- CoAl8 (I4/mmm): r²SCAN mass density 3.418 g cm⁻³, average nearest-neighbour interatomic distance 2.661 Å, unit-cell edge length a 8.322 Å, length of lattice vector c 3.855 Å, average distance from the Co site to its 12 nearest neighbors 2.682 Å
- Cu$_{2}$InLaTe$_{4}$ (P2/m, #10), same cell size and shape as YInCu$_{2}$Te$_{4}$: HSE06 optical absorption threshold at 10 per micron 1.623 eV, reflectance at 589 nm 37.18 %, n at 589 nm 3.903, 589 nm extinction coefficient 0.902, n at 193 nm 1.483, 193 nm extinction coefficient 2.126
- Ta$_{3}$AlC$_{4}$ (C2/m, #12): r²SCAN mass density 11.89 g cm⁻³, average nearest-neighbour interatomic distance 2.183 Å, unit-cell edge length a 10.36 Å, b 3.122 Å, length of lattice vector c 5.418 Å, conventional-cell β 99.76 °
- ScCaSb$_{2}$ (I4/mmm, #139), +1.2% (001) biaxial strain: LDA V/N 26.7 Å³ per atom
- In$_{3}$Pd$_{4}$Sb (Cmmm, #65): GGA-PBEsol ΔH$_{f}$ -0.28 eV atom⁻¹
- ZnCdMgTe$_{3}$ (P6$_{3}$mc, #186): r²SCAN harmonic average of the effective mass of holes over crystal directions 0.338 mₑ
- Mo$_{3}$S$_{2}$Se$_{4}$ (Cm, #8), +2.25% (001) biaxial strain: r2SCAN+D3(BJ) maximum first-shell Se–neighbour separation r$_{max}$ 2.540 Å, out-of-plane strain ε$_{⊥}$ for the (001) orientation -0.704 %
- P (Im$\bar{3}$m, #229): PBEsol+D3(BJ) (remark: doubtful: it includes the strain energy of another functional's geometry) ΔE relative to R$\bar{3}$m 444.4 meV per atom
- Sn$_{2}$ScNaO$_{6}$ (R3, #146): SevenNet-l3i5+D3(BJ) (machine-learned potential) stiffness matrix element C44 68.75 GPa, Poisson's ratio (Voigt–Reuss–Hill average) 0.295, longitudinal sound velocity v$_{l}$ (polycrystalline) 6.515 km/s, aggregate shear-wave velocity V$_{S}$ 3.512 km/s, Debye temperature from elastic constants 506.4 K
- SiH$_{4}$ (I$\bar{4}$3m, #217): RS-DDH calculated direct band gap 10.57 eV
- Nb$_{2}$SrLi$_{2}$O$_{7}$ (I4/mmm, #139), +1% (001) biaxial strain: GW (G0W0@PBE) calculated band gap 2.99 eV
- In$_{2}$AuNi$_{2}$ (P3m1, #156): HSE06 (remark: without LO-TO splitting) highest optical phonon frequency at Γ 226 cm-1
- Ni$_{3}$Ti$_{2}$Si$_{4}$ (P$\bar{3}$m1, #164): LDA (VWN) N(E) within ~0.2 eV of E$_{F}$ 0.435 states/eV per atom
- Mo$_{2}$TaC$_{2}$ (R$\bar{3}$m, #166): HSE06 N(E) within ~0.2 eV of E$_{F}$ 0.364 states/eV per atom
- Pt$_{6}$CrZr (P4/mmm, #123): r²SCAN ΔH$_{f}$ -0.72 eV atom⁻¹
- C$_{12}$H$_{10}$Br$_{2}$ZnN$_{2}$O$_{4}$ (P$\bar{1}$, #2): r2SCAN+D3(BJ) harmonic average of the effective mass of holes over crystal directions 0.988 mₑ